Within optB88-vdW//rev-vdW-DF2, the splitting of surface-bound HF into fluorine and hydrogen adatoms on the (0001) face of ruthenium already carrying 3.9 CO per square nanometer (surface cell area 1.02 nm²) (remark: the same calculation in rev-vdW-DF2 missed its lab check on clean surfaces' barriers; it binds differently on the clean surface) is found to have a transition-state destabilization relative to the clean surface, both energies referenced to the gas (positive = less stable) of -0.02 eV. Mo(C6H6)(CO)* → Mo(CO)* + C6H6* on Mo(110) precovered with 8.0 O atoms/nm² (surface cell area 1.12 nm²) was studied in r2SCAN+rVV10//rev-vdW-DF2 (remark: the same calculation in rev-vdW-DF2 missed its lab check on clean surfaces' barriers; the barrier may be too high, as the path starts above the reactants' lowest state; the layer rearranges into a higher form than its reference, and a lower one may exist; only an estimate, as no saddle converged; it binds differently on the clean surface), where its transition-state destabilization relative to the clean surface, both energies referenced to the gas (positive = less stable) equals 2.86 eV. the reaction Rh(acac)(cod)* → Rh(cyclo[CH2CH2CHCHCH2CHCHCH])(acac)* + H* on Rh(111) precovered with 5.1 H per nm² (1.57 nm² cell, acac: acetylacetonate, cod: 1,5-cyclooctadiene) was studied in r2SCAN+rVV10//rev-vdW-DF2 (remark: the same calculation in rev-vdW-DF2 missed its lab check on clean surfaces' barriers; the slab's lower magnetic state isn't used; it binds differently on the clean surface), where its transition-state destabilization relative to the clean surface, both energies referenced to the gas (positive = less stable) equals 0.22 eV.